Q: What does an optimally tuned hybrid with spin-orbit coupling give for Ba2Sc2O5 (Pbam)?
A: The theoretical band-gap energy is 4.9 eV.

Task: estimate the evGW0 result for HfPt2S6 (P-31m, no. 162).
Answer: theoretical band-gap energy 2.1 eV

Q: What does HSE06+D3 give for VMg3S4 (Pm-3m, no. 221)?
A: The theoretical band-gap energy is 3.1 eV.

Q: What does HSE give for braggite (Pt3PdS4)?
A: The theoretical band-gap energy is 1.3 eV.

Task: estimate the r²SCAN+D4 result for Ti2NTe2 (I4/mmm, no. 139).
Answer: theoretical band-gap energy 0.0 eV

Task: estimate the HSE result for Mg4HgCd3Zn4As8 (C2/c).
Answer: theoretical band-gap energy 0.8 eV

Q: What does HSE give for PbZnRbCs (Pnma, no. 62)?
A: The theoretical band-gap energy is 0.6 eV.

Q: What does HSE give for CuSbTeSe (Pnma, no. 62)?
A: The theoretical band-gap energy is 0.9 eV.